Calculated properties

ferroelectric t-PbTiO₃(001) (P4mm) between (001)-oriented rhodium plates with no voltage across them, 16 cation planes thick, ending in TiO2 below and PbO above, fcc Rh strained to fit the film, abrupt single-domain model, polarized toward the top interface, at the interface that the polarization points toward | r2SCAN+rVV10 (remark: not checked against measurements) | number of contacts from film Pb to electrode Rh, normalized by interface area: 6.6 per nm² | minimum Pb(film)–Rh(electrode) interatomic distance d_min: 2.65 Å | average Pb–Rh contact length (Pb in the film, Rh in the electrode): 2.65 Å